According to G₀W₀@r2SCAN, trigonal Li2TeCl6 [No. 162] has an electrons' onset of fast impact ionisation by G0W0 of 5.32 eV, a calculated band gap by G0W0, as the ionisation rates use it of 4.22 eV, a holes' onset of fast impact ionisation by G0W0 of 10.5 eV and a lifetime of electrons 15 eV above the conduction bottom by G0W0 of 0.90 fs.